Computed values

Task: estimate the HSEsol result for Sr2Mg2GaSn [Pmc21] (remark: doubtful: it includes the strain energy of another functional's geometry).
Answer: E_mix (ref. SrMgSn and SrMgGa, both Pnma) 8.862 meV per atom